Calculated properties

GGA-PBEsol run on Sc2CoPd [P4/mmm] (remark: doubtful; without LO-TO splitting) finished: highest zone-center phonon = 302 cm⁻¹
GGA-PBEsol run on CdB2ZrS3O3 [P1] finished: static dielectric constant = 11.9
r2SCAN meta-GGA run on NiAs-type TiAs [P63/mmc], +1.5% shear strain between [11-20] and [1-100] finished: density of states within about 0.2 eV of the Fermi level = 0.754 states/eV per atom, mean Fermi velocity = 3.135 10⁵ m/s, Drude plasma energy (mean over directions) = 3.467 eV, resistivity times mean free path, ρλ (mean over directions) = 13.65 10⁻¹⁶ Ω m², energy relative to the unstrained cell = 0.718 meV/atom, shear stress = 0.878 GPa
PET-OMat-S (machine-learned potential) run on InAl5P6 [R3] finished: elastic constant C44 = 36.68 GPa, Poisson's ratio (Hill average) = 0.263, Vickers hardness (empirical estimate) = 6.557 GPa, longitudinal speed of sound in a polycrystal = 6.971 km/s, transverse speed of sound in a polycrystal = 3.953 km/s, elastic Debye temperature = 469.2 K
DD-RSH-CAM run on ordered In0.75Al0.25As [P3m1, no. 156] finished: calculated band gap = 0.86 eV
HSE06 hybrid DFT run on BaHfN2 [P4/nmm] finished: volume = 17.9 Å³ per atom
PBEsol+DMFT run on Co2Ag3 [R-3m, no. 166] finished: largest lasting moment of a d shell in the paramagnet = 1.686 μB, largest instantaneous moment of a d shell = 1.889 μB
r2SCAN meta-GGA run on CsTlSe [C2/m, no. 12] finished: lowest optical phonon at the zone centre (negative if imaginary) = 28.37 cm⁻¹, mean electronic relative permittivity = 5.000, long-wavelength refractive index (mean over directions) = 2.236